Within r2SCAN, the lanthanum rhodium sulfide LaRhS₃ in Pnma is found to have an electron density of states mass of 2.5 m_e, an effective density of conduction states at 300 K of 9.7e+19 per cm³, a distance to the next conduction band of 0.00 eV, a hole mass of 1.3 m_e, a hole density of states mass of 2.9 m_e and an effective density of valence states at 300 K of 1.2e+20 per cm³. Within r2SCAN+rVV10, Rb₃SbH₂ in P-1 is found to have an electron density of states mass of 0.61 m_e, an effective density of conduction states at 300 K of 1.2e+19 per cm³, a distance to the next conduction band of 0.10 eV, a hole mass of 3.3 m_e, a hole density of states mass of 7.1 m_e and an effective density of valence states at 300 K of 4.7e+20 per cm³. Fr₃LuP₂O₈ in P-3m1 was studied in r2SCAN, where its electron density of states mass equals 0.38 m_e, its effective density of conduction states at 300 K equals 6e+18 per cm³, its distance to the next conduction band equals 0.86 eV, its hole mass equals 9.8 m_e, its hole density of states mass equals 20 m_e and its effective density of valence states at 300 K equals 2.3e+21 per cm³. the rubidium osmium tantalum oxide Rb₂Os₃TaO₁₂ in R-3m was studied in r2SCAN, where its electron density of states mass equals 12 m_e, its effective density of conduction states at 300 K equals 1.1e+21 per cm³, its distance to the next conduction band of its spin equals 0.04 eV, its hole mass equals 3.4 m_e, its hole density of states mass equals 7.0 m_e and its effective density of valence states at 300 K equals 4.7e+20 per cm³. C₁₂H₄₄N₄O₁₆P₄ in P-1 was studied in r2SCAN+rVV10, where its electron density of states mass equals 1.0 m_e, its effective density of conduction states at 300 K equals 2.5e+19 per cm³, its distance to the next conduction band equals 0.60 eV, its hole density of states mass equals 21 m_e, its effective density of valence states at 300 K equals 2.3e+21 per cm³ and its distance to the next valence band equals 0.00 eV. Zn₂As₂O₇ in C2/c was studied in r2SCAN, where its electron density of states mass equals 0.33 m_e, its effective density of conduction states at 300 K equals 4.8e+18 per cm³, its distance to the next conduction band equals 2.01 eV, its hole mass equals 1.9 m_e, its hole density of states mass equals 3.2 m_e and its effective density of valence states at 300 K equals 1.5e+20 per cm³. Within r2SCAN+U, the magnesium vanadium oxide MgV₃O₈ in C2/c is found to have an electron density of states mass of 14 m_e, an effective density of conduction states at 300 K of 1.3e+21 per cm³, a distance to the next conduction band of its spin of 0.00 eV, a hole mass of 5.2 m_e, a hole density of states mass of 4.6 m_e and an effective density of valence states at 300 K of 2.5e+20 per cm³. KSnSO₄F in P-1 was studied in r2SCAN, where its electron density of states mass equals 1.8 m_e, its effective density of conduction states at 300 K equals 6.2e+19 per cm³, its distance to the next conduction band equals 0.10 eV, its hole mass equals 1.3 m_e, its hole density of states mass equals 1.6 m_e and its effective density of valence states at 300 K equals 4.9e+19 per cm³. Within r2SCAN, LaSb₃O₉ in Cmcm is found to have an electron density of states mass of 0.37 m_e, an effective density of conduction states at 300 K of 5.7e+18 per cm³, a distance to the next conduction band of 1.03 eV, a hole mass of 2.1 m_e, a hole density of states mass of 3.2 m_e and an effective density of valence states at 300 K of 1.4e+20 per cm³. TlCrO3 in Pnma was studied in r2SCAN+U, where its electron density of states mass equals 0.36 m_e, its effective density of conduction states at 300 K equals 5.5e+18 per cm³, its distance to the next conduction band of its spin equals 1.80 eV, its hole mass equals 3.1 m_e, its hole density of states mass equals 3.1 m_e and its effective density of valence states at 300 K equals 1.4e+20 per cm³. Within r2SCAN+U, the barium nickel palladium oxide BaNiPdO₄ in Imma is found to have an electron density of states mass of 2.4 m_e, an effective density of conduction states at 300 K of 9.1e+19 per cm³, a distance to the next conduction band of its spin of 0.06 eV, a distance to the conduction bottom of the other spin of 0.05 eV, a hole mass of 1.6 m_e and a hole density of states mass of 1.2 m_e. half-Heusler MgLiAs was studied in r2SCAN, where its electron density of states mass equals 0.68 m_e, its effective density of conduction states at 300 K equals 1.4e+19 per cm³, its distance to the next conduction band equals 1.87 eV, its hole mass equals 0.63 m_e, its hole density of states mass equals 2.5 m_e and its effective density of valence states at 300 K equals 9.8e+19 per cm³. Within r2SCAN+U, the copper manganese oxide Cu₂Mn₃O₈ in C2/m is found to have an electron density of states mass of 1.8 m_e, an effective density of conduction states at 300 K of 5.8e+19 per cm³, a distance to the next conduction band of its spin of 1.01 eV, a distance to the conduction bottom of the other spin of 1.64 eV, a hole mass of 7.2 m_e and a hole density of states mass of 9.4 m_e. Within r2SCAN+rVV10, NaSrAs in P-62m is found to have an electron density of states mass of 0.17 m_e, an effective density of conduction states at 300 K of 1.7e+18 per cm³, a distance to the next conduction band of 0.27 eV, a hole mass of 0.50 m_e, a hole density of states mass of 0.72 m_e and an effective density of valence states at 300 K of 1.5e+19 per cm³. Within r2SCAN, Sc₂Cu₂Sr₃O₅S₂ in I4/mmm is found to have an electron density of states mass of 0.42 m_e, an effective density of conduction states at 300 K of 6.9e+18 per cm³, a distance to the next conduction band of 0.31 eV, a hole mass of 1.5 m_e, a hole density of states mass of 4.1 m_e and an effective density of valence states at 300 K of 2.1e+20 per cm³. Within r2SCAN, Sc3Au3Sb4 in I-43d is found to have an electron density of states mass of 0.56 m_e, an effective density of conduction states at 300 K of 1.1e+19 per cm³, a distance to the next conduction band of 0.00 eV, a hole mass of 1.1 m_e, a hole density of states mass of 6.0 m_e and an effective density of valence states at 300 K of 3.7e+20 per cm³.